When Bi2CoMnO6 (space group R3) is calculated with r2SCAN+U, the bulk modulus B is 121 GPa.